First-principles data

The (010) surface of Cd2Zn2Se3Te [Cm] (4.2 Å film) was studied in PBE0@PBE, where its VBM depth below vacuum equals 6.79 eV.